DFT results

At the mBEEF level, a (001)-oriented film of Al3Mn4 (slab thickness ca. 10 Å, Miller indices {100} referred to the underlying cubic lattice) shows a calculated electronic band gap of 0.00 eV.

According to HSE06, the (001) surface of SrN (C2/m) (13.3 Å film) (remark: doubtful: it includes the strain energy of another functional's geometry) has a specific surface energy of 0.55 J/m².

According to PBEsol+DMFT, In5PdDy3 (P-62m) has a largest persistent d-electron local moment in the paramagnet of 0.000 Bohr magnetons, a largest unscreened (instantaneous) d-shell local moment of 0.745 Bohr magnetons and an effective mass enhancement of 1.001.

At the HSE06 level, the (110) surface of Ba2MgAu (P4/mmm) (5.7 Å film) shows a calculated electronic band gap of 0.00 eV.

According to PET-MAD-S 1.6 (machine-learned potential), Ba2Sr2Au4AsP3 (C2) has a K0 of 63 GPa.

According to rSCAN, V(Sb)^{×} (site 1 of 2) in Al8P5Sb3 (Amm2) (cell size N_atoms = 32) has a calculated largest gap near EF of 0.279 eV and a calculated E_gap (HOMO-LUMO) of 0.279 eV.

According to r2SCAN, Cu2MnV6Ti6 (Fmmm) has a calculated electronic band gap of 0.00 eV.

At the PBEsol level, Ag(Al) in D03 AlFe3 (doped with 12.5% silver) shows a unit-cell edge length a of 5.688 Å, a mean dopant–neighbour distance over the 8 closest atoms of 2.520 Å and a volume change per atom of 1.420 %.

At the HSE12s level, a Ni8PtCo4(100) slab (C2/m) (d_slab = 3.9 Å) shows a DOS near EF (about ±0.2 eV) of 0.194 states/eV per atom and a spin polarization near the Fermi level of 30.39 %.

According to PBEsol, Sc5SiS4 (I4/m) has a K0 of 102 GPa.

According to PET-OMAD-S (machine-learned potential), TaBa2As3 (Cmcm) (remark: doubtful: it relaxed to a cell whose proportions differ from the given one's by over 8%) has a Hill shear modulus of 24.83 GPa, a Young's modulus (Voigt–Reuss–Hill average) of 63.35 GPa, a νH of 0.276, a polycrystalline longitudinal sound velocity of 3.453 km/s, a shear sound speed (polycrystalline) of 1.921 km/s and a Debye temperature from elastic constants of 209.8 K.

At the HSE06 level, Ge substituting for As (8-fold site) in YbCuAs2 (P4/nmm) (1 in 16) shows a DOS near EF (about ±0.4 eV) of 0.483 states/eV per atom.

At the PET-MAD-S 1.6 (machine-learned potential) level, Ir5Mo (C2/m) shows a K0 of 273 GPa.

At the PBEsol level, Lu substituting for Ir in IrSn (P-3m1) (1 in 18) shows a unit-cell edge length a of 3.987 Å, a lattice parameter c of 5.663 Å, a mean dopant–neighbour distance over the 8 closest atoms of 2.914 Å and a volume change per atom of 1.516 %.

According to r2SCAN, V(Al)^{×} in AlMo2W (Fm-3m) (cell size N_atoms = 32) has a mean outward relaxation of the nearest neighbours around the defect of -0.187 Å and a displacement d_max of the most displaced host atom of 0.187 Å.

According to r2SCAN+SOC, Pd(Pt) in Zn7Pt (Fm-3m) (doped with 12.5% palladium) (remark: doubtful) has a DOS near EF (about ±0.4 eV) of 0.229 states/eV per atom.